- CdScAlTe4 (space group No. 82), on the lattice of CdAlGaTe4: GGA-PBEsol calculated E_gap 1.11 eV
- HfNb2MoN4 (space group No. 10), +3% biaxial strain in the (001) plane, other dimensions held: MACE-MPA-0 (machine-learned potential) strain energy 35.95 meV/atom, average in-plane stress (σ_xx + σ_yy)/2 (tensile > 0) 15.40 GPa
- Cd6S5Te (space group No. 156): AM05 volume 26.4 Å³/atom
- ordered W0.5Mo0.5Si2 (space group No. 3), -2.4% biaxial strain in the (001) plane: GGA-PBEsol longest Si bond length in the first coordination shell 2.714 angstrom, perpendicular strain ε_⊥ along the (001) normal 1.385 %
- BCT-zinc oxide: PBE+D3(BJ) enthalpy of formation -1.39 eV/atom [observed: ZnO (phase not stated): formation enthalpy -84 kcal/mol (fused)]
- copper antimony ditelluride (space group No. 160), at 2 GPa: GGA-PBE change in cell volume -5.082 %
- B4N3P (space group No. 8), -0.75% biaxial strain in the (001) plane: optB88-vdW electron effective mass m* 0.45 m_0
- barium zinc oxysulfide (space group No. 63), +3.6% biaxial strain in the (100) plane, other dimensions held: PBE0@PBE calculated minimum direct band gap 4.295 eV